Computed values

wurtzite GaN, missing gallium atom (VGa), charge 0, spin 3/2, about C3v symmetry, nucleus: Ga with 4 N at 1.95 to 1.96 Å, 3.56 Å from the atom with the most spin, mean of 3 alike
functional: PBEsol on HSE06 geometries
remark: the isotropic part lacks core polarization
⁶⁹Ga isotropic hyperfine coupling: -3.79 MHz
b(⁶⁹Ga) (axial hf term, A∥ = a + 2b): 0.20 MHz

zinc-blende GaP in F-43m, vacancy–vacancy complex (VP–VGa), charge +1, spin 1/2, about Cs symmetry, nucleus: Ga with 4 P at 2.31 to 2.41 Å, 4.48 Å from the atom with the most spin, mean of 2 alike
functional: r²SCAN on HSE06 geometries
remark: the isotropic part lacks core polarization; in a test radical the isotropic part was over 25% off the all-electron value
⁶⁹Ga isotropic hyperfine coupling: -17.9 MHz
b(⁶⁹Ga) (axial hf term, A∥ = a + 2b): -0.58 MHz

β-Ga₂O₃ in C2/m, vacancy–fluorine complex (VGa–FO), charge +1, spin 3/2, on the Ga site with 4 O at a mean 1.84 Å and the O site with 3 Ga at a mean 1.91 Å, about Cs symmetry, nucleus: Ga with 6 O at 1.91 to 2.12 Å, 4.51 Å from the atom with the most spin
functional: r²SCAN on HSE06 geometries
remark: the ground state is unsure; the isotropic part lacks core polarization; in a test radical the isotropic part was over 25% off the all-electron value
⁶⁹Ga isotropic hyperfine coupling: -28.9 MHz
b(⁶⁹Ga) (axial hf term, A∥ = a + 2b): 0.37 MHz

GaInO₄Zn in P2/m, hydrogen–fluorine complex (Hᵢ–Fᵢ), Ga and Zn ordered in rows, charge +1, spin 1/2, about C1 symmetry, nucleus: Ga with 4 O at 1.81 to 1.86 Å, 2.6 Å from the atom with the most spin
functional: r²SCAN on HSE06 geometries
remark: a lower, rearranged state exists; the isotropic part lacks core polarization; in a test radical the isotropic part was over 25% off the all-electron value
⁶⁹Ga isotropic hyperfine coupling: -42.6 MHz
b(⁶⁹Ga) (axial hf term, A∥ = a + 2b): -0.29 MHz

zinc-blende AsGa in F-43m, arsenic-on-gallium antisite (AsGa), charge +1, spin 1/2, about Td symmetry, nucleus: Ga with 4 As at 2.45 to 2.46 Å, 4.7 Å from the atom with the most spin, mean of 6 alike
functional: PBEsol on HSE06 geometries
remark: the isotropic part lacks core polarization
⁶⁹Ga isotropic hyperfine coupling: 3.49 MHz
b(⁶⁹Ga) (axial hf term, A∥ = a + 2b): 0.09 MHz